First-principles data

Task: estimate the PBE result for a 2D sheet of orthorhombic Sn2AsBr [Pmn2_1] (1 layer).
Answer: valence band maximum below the vacuum level 5.3 eV

Q: What does r2SCAN give for VIr3 [Pm-3m]?
A: The mean density of states in a window of roughly ±0.2 eV centred on E$_F$ is 0.478 states/eV per atom and the Fermi velocity averaged over the Fermi surface is 5.181 10⁵ m/s.

Task: estimate the PBEsol result for the (11-20) surface of MnPdTe2 [P-3m1] (4.1 Å film).
Answer: calculated VBM–CBM gap 0.0 eV

Q: What does LDA give for the (0001) surface of rhombohedral elemental antimony [R-3m] (d$_{slab}$ = 11.1 Å) (remark: doubtful)?
A: The mean density of states in a window of roughly ±0.2 eV centred on E$_F$ is 0.064 states/eV per atom.

Task: estimate the r2SCAN result for a neutral vacancy on the hafnium sublattice (site 1 of 2) in ordered Hf$_{0.75}$Zr$_{0.25}$O$_2$ [Amm2] (24-atom supercell).
Answer: average displacement of first-nearest-neighbor atoms away from the defect site 0.035 Å and largest displacement magnitude among host-lattice atoms 0.294 Å

Task: estimate the r2SCAN result for a neutral sulfur antisite on the tungsten site (site 3 of 3) in NbW$_3$S$_7$Se [P3m1] (36-atom supercell) (remark: doubtful: the average over energy may be far from the value at the Fermi level itself, and can even change the other way).
Answer: mean density of states in a window of roughly ±0.4 eV centred on E$_F$ 0.253 states/eV per atom

Task: estimate the SevenNet-l3i5 (machine-learned potential) result for Ti$_2$HfCN$_2$ [P-3m1].
Answer: elastic constant C$_{44}$ 155.4 GPa, Poisson's ratio (Voigt–Reuss–Hill average) 0.244, isotropic aggregate V$_P$ 7.170 km s⁻¹, polycrystalline transverse sound velocity 4.174 km s⁻¹ and Θ$_D$ (elastic) 627.1 K

Task: estimate the SevenNet-l3i5 (machine-learned potential) result for a carbon-on-nitrogen substitution (site 1 of 8) in Ge$_5$HfN$_8$ [Pm] (sublattice concentration 1/16).
Answer: substitutional energy 2.3 eV